Simulation summary

Compound & Space group & System & Functional & Remark & Result \\
\hline
F7FeRe & C2/c & - & HSE06+D3 & - & calculated bandgap energy 0.97 eV \\
Rh2MnSi & Fm-3m & (110) surface & r2SCAN+rVV10 & - & E_vac − EF 4.79 eV \\
C2GaMn2Ti & P63/mmc & - & r2SCAN & - & largest atom-resolved magnetic moment 2.25 μ_B; saturation magnetisation μ_0M_s 0.00 T; abs((N_↑ − N_↓)/(N_↑ + N_↓)) at EF 0.00 %; energy by which FM order is favored over the best competing order -34 meV per magnetic atom \\
CuAlSn2 & I4/mmm & - & r2SCAN & - & calculated bandgap energy 0.00 eV \\
O5Si2Ti & P1 & - & r2SCAN+U & - & calculated bandgap energy 0.92 eV \\
GeNiO5Tl2 & P21/m & - & r2SCAN+U & - & atomic volume 14.6 Å³ per atom \\
I6InNiTl & P-1 & - & r2SCAN+U+rVV10 & - & atomic volume 40.9 Å³ per atom \\
Bi2S5Si & P21/c & - & r2SCAN+rVV10 & - & ΔHf -0.52 eV/atom \\
VPd2Au & I4/mmm & - & r2SCAN & - & density ρ 12.53 g cm⁻³; ΔE vs. competing phases -34 meV per atom; E_coh 4.35 eV/atom; density of states at the Fermi level 0.47 per eV per atom \\
NdRu2O5 & C2/c & - & r2SCAN & - & ΔHf -1.89 eV/atom \\
Ag2S4SnZn & I-42m & - & r2SCAN & - & ΔHf -0.48 eV/atom \\
Mg4O5Sr & Cmc21 & - & r2SCAN & - & density ρ 3.83 g cm⁻³; ΔE vs. competing phases 72 meV per atom; E_coh 5.19 eV/atom \\
B4CoTa3 & Pnma & - & r2SCAN & - & largest atom-resolved magnetic moment 1.06 μ_B; saturation magnetisation μ_0M_s 0.00 T; abs((N_↑ − N_↓)/(N_↑ + N_↓)) at EF 0.00 %; energy by which FM order is favored over the best competing order -13 meV per magnetic atom \\
Si5Sn & Imm2 & - & r2SCAN & - & calculated bandgap energy 0.49 eV \\
Sn2TiW & I4/mmm & - & r2SCAN & - & atomic volume 22.1 Å³ per atom \\
Ga2Ge2Ta & P42/m & - & r2SCAN & - & density ρ 9.50 g cm⁻³; ΔE vs. competing phases 226 meV per atom; E_coh 4.21 eV/atom; density of states at the Fermi level 0.33 per eV per atom \\
Se2Te & C2 & (201) surface & r2SCAN+rVV10 & - & γ_surf 0.28 J m⁻² \\
AlMg3N4Sc & P21/c & - & r2SCAN & - & ΔHf -1.34 eV/atom \\
C2Ca2O6 & C2/m & - & r2SCAN & - & total magnetic moment per atom 0.00 μ_B/atom \\
Sr3O2 & Fddd & - & r2SCAN & - & atomic volume 23.0 Å³ per atom \\
CdGaAlSnP4 & I-4 & - & r2SCAN & - & density ρ 4.13 g cm⁻³; ΔE vs. competing phases 16 meV per atom; E_coh 3.43 eV/atom \\
MoNi2Cu & Pmmn & - & r2SCAN & - & total magnetic moment per atom 0.00 μ_B/atom \\
Ac2O2Se & I4/mmm & (001) surface & r2SCAN+rVV10 & may be polar & γ_surf 1.95 J m⁻² \\
Cl6CuFe2 & Cc & - & r2SCAN+U+rVV10 & - & ΔHf -0.95 eV/atom \\
Cu2MoO5 & C2/m & - & r2SCAN+U & not an altermagnet & current spin polarization along the optimal direction 0.00 %; maximum altermagnetic spin splitting 0.00 eV; average altermagnetic (AM) splitting of opposite-spin bands 0.000 eV \\
Ba2Na2Si16Sr5 & P1 & - & r2SCAN & - & atomic volume 26.5 Å³ per atom \\
Bi2SnTe5 & P-3m1 & - & r2SCAN+rVV10 & - & total magnetic moment per atom 0.00 μ_B/atom \\
C2Ta2V & R-3m & compare: mixture & LDA & - & volume in the local-density approximation 11.45 Å³ per atom; LDA-calculated formation enthalpy ΔHf at 0 K -0.599 eV/atom \\
stannite CuInS4Zn2 & I-42m & - & r2SCAN & - & density ρ 4.46 g cm⁻³; ΔE vs. competing phases 5 meV per atom; E_coh 3.44 eV/atom \\
Ca2La6YNi3N9 & C2/m & (010) surface & r2SCAN & - & E_vac − EF 2.42 eV \\
K3BaCl5 & Pmm2 & - & r2SCAN & - & calculated minimum direct energy gap 4.37 eV \\
Al4FePd3 & Im-3m & - & r2SCAN & - & shear modulus 72 GPa; E 188 GPa \\